Computed values

r²SCAN predicts that TlIO3 (thallous iodate) (R3m, No. 160) has a density of 6.79 g/cm³, an energy above competing phases of -8 meV/atom and a cohesive energy of 2.93 eV/atom. In the lab, it shows a density of 6.8 g/cm³ (trigonal).
r²SCAN gives Pd4Ag3Hg (P4/mmm, No. 123) a density of 12.00 g/cm³, a cohesive energy of 3.31 eV/atom and a states at Fermi level of 0.183 per eV per atom.
r2SCAN+rVV10 predicts that CsLa2ThSb2Te2 (R-3m, No. 166) has a density of 6.30 g/cm³, an energy above competing phases of 15 meV/atom, a cohesive energy of 4.80 eV/atom and a states at Fermi level of 0.25 per eV per atom.
r2SCAN+rVV10 predicts that Ba2AgSb (Fm-3m, No. 225) has a density of 5.95 g/cm³, an energy above competing phases of 48 meV/atom and a cohesive energy of 3.47 eV/atom.